[hybrid DFT (HSE06)] RaCuO2I (Cmcm, orthorhombic): V/N = 25.6 A^3/atom